First-principles data

PET-OMAD-S (machine-learned potential) gives the neutral B vacancy (VB) in MgAlB$_4$ (space group Immm) (24-atom host supercell, chemical potentials taken from the elemental phases) a ΔE$_f$ of 2.39 eV.
r²SCAN gives a neutral Al antisite on the Rh site (AlRh) in RhCoAl$_2$ (space group P4/mmm) (32-atom host supercell, chemical potentials taken from the elemental phases) a ΔE$_f$ of 2.38 eV.
r²SCAN gives the neutral Au vacancy (VAu) (site 2 of 2) in LiAgAu$_2$I$_8$ (space group P$\bar{1}$) (24-atom host supercell, chemical potentials taken from the elemental phases) (remark: doubtful: it includes the strain energy of another functional's geometry) a ΔE$_f$ of 1.28 eV.
MACE-MPA-0+D3(BJ) (machine-learned potential) predicts that a neutral Ga vacancy (site 1 of 2) in InGa4P5 (space group Imm2) (30-atom cell, from the pure elements) has a ΔE$_f$ of 2.77 eV.
PBEsol gives the neutral S vacancy (VS) in TaPbS$_2$ (space group P6$_3$/mmc) (32-atom host supercell, chemical potentials taken from the elemental phases) (remark: doubtful) a ΔE$_f$ of 3.25 eV.
PET-MAD-S 1.6 (machine-learned potential) gives the neutral Pd vacancy (VPd) in PdS$_2$ (palladium disulfide) (space group Pbca) (in the sulfur-rich limit, using a cell of 24 atoms) (remark: doubtful: it relaxed to a cell whose proportions differ from the given one's by over 8%) a ΔE$_f$ of 1.14 eV.
PBE+D3(BJ) gives a neutral P interstitial in InP (space group I-4m2) (under -1.5% of biaxial strain in the (001) plane, 32-atom cell, P-rich) (remark: doubtful: it includes the strain energy of another functional's geometry) a ΔE$_f$ of 2.91 eV.
r²SCAN predicts that a neutral Al antisite on the Co site (AlCo) in CoAl (cobalt aluminide) (space group P2$_1$3) (in the cobalt-rich limit, using a cell of 32 atoms) (remark: doubtful: it includes the strain energy of another functional's geometry) has a ΔE$_f$ of 0.06 eV.
PET-OMat-S (machine-learned potential) predicts that the neutral Ta vacancy (VTa) in ScTaC$_2$ (space group R$\bar{3}$m) (28-atom host supercell, chemical potentials taken from the elemental phases) has a ΔE$_f$ of 9.00 eV.
PET-OMAD-S (machine-learned potential) predicts that a neutral Si-on-Ge antisite (3-fold site) in SnSi3C2Ge2 (space group P3m1) (32-atom cell, from the pure elements) has a ΔE$_f$ of -0.10 eV.
r2SCAN+rVV10 predicts that a neutral Si antisite on the Sn site (SiSn) in SnSi$_2$O$_6$ (space group C2) (36-atom host supercell, chemical potentials taken from the elemental phases) (remark: doubtful: it includes the strain energy of another functional's geometry) has a ΔE$_f$ of -4.18 eV.
MACE-MPA-0 (machine-learned potential) gives a neutral Mg antisite on the In site (MgIn) in MgCdIn$_4$O$_8$ (space group F$\bar{4}$3m) (28-atom host supercell, chemical potentials taken from the elemental phases) a ΔE$_f$ of -1.31 eV.
SevenNet-0 (machine-learned potential) predicts that the neutral S vacancy (VS) (3-fold site) in Ge$_3$C$_2$S$_2$ (space group P3) (28-atom host supercell, chemical potentials taken from the elemental phases) (remark: doubtful: the cells may differ in a second way, such as a distortion that only some of them made, so their differences needn't come from the stated change) has a ΔE$_f$ of 0.24 eV.
r²SCAN gives the neutral Si vacancy (VSi) in stishovite (silica) (space group P4$_2$/mnm) (in the oxygen-rich limit, using a cell of 24 atoms) (remark: doubtful: it includes the strain energy of another functional's geometry) a ΔE$_f$ of 6.13 eV.
PET-OMat-S (machine-learned potential) predicts that a neutral Co antisite on the Fe site (CoFe) in FeCoB$_2$ (space group Pmn2$_1$) (32-atom host supercell, chemical potentials taken from the elemental phases) has a ΔE$_f$ of -0.01 eV.
MACE-MPA-0 (machine-learned potential) predicts that the neutral S vacancy (VS) (site 3 of 3) in Zn$_4$S$_3$Se (space group P3m1) (32-atom host supercell, chemical potentials taken from the elemental phases) has a ΔE$_f$ of 3.94 eV.
r2SCAN+rVV10 predicts that neutral interstitial F (F$_{\mathrm{i}}$) in Ba$_2$TiPbO$_6$ (space group P4mm) (30-atom host supercell, chemical potentials taken from the elemental phases) (remark: doubtful: it includes the strain energy of another functional's geometry) has a ΔE$_f$ of -0.50 eV.
MACE-MPA-0 (machine-learned potential) predicts that the neutral As vacancy (VAs) (next to 1 Ga and 3 In) in InGaAs$_2$ (space group P3m1) (36-atom host supercell, chemical potentials taken from the elemental phases) has a ΔE$_f$ of 1.69 eV.
revPBE gives a neutral N vacancy in Ge3N4 (space group I-43d) (28-atom cell, Ge-rich) (remark: doubtful: it includes the strain energy of another functional's geometry) a ΔE$_f$ of 2.38 eV.
PBE+D2 predicts that the neutral Si vacancy (VSi) (site 1 of 2) in Ge$_3$Si$_3$N$_8$ (space group C2) (28-atom host supercell, chemical potentials taken from the elemental phases) (remark: doubtful: it includes the strain energy of another functional's geometry) has a ΔE$_f$ of 10.59 eV.
LDA predicts that a neutral As vacancy (site 1 of 3) in Al5GaNP2As3 (space group Cm) (36-atom cell, from the pure elements) has a ΔE$_f$ of 2.51 eV.
PBEsol gives a neutral Si antisite on the Sn site (SiSn) in Sn$_2$Si$_5$Ge$_7$ (space group Imm2) (28-atom host supercell, chemical potentials taken from the elemental phases) a ΔE$_f$ of -0.10 eV.
PBE+D3(BJ) gives the neutral Ga vacancy (VGa) in β-gallium(II) sulfide (space group P6$_3$/mmc) (+1% biaxial (0001) strain, 32-atom supercell, Ga-rich conditions) a ΔE$_f$ of 3.48 eV.
PET-MAD-S 1.6 (machine-learned potential) predicts that the neutral S vacancy (VS) in cubic barium hafnium sulfide (40-atom host supercell, chemical potentials taken from the elemental phases) has a ΔE$_f$ of 2.73 eV.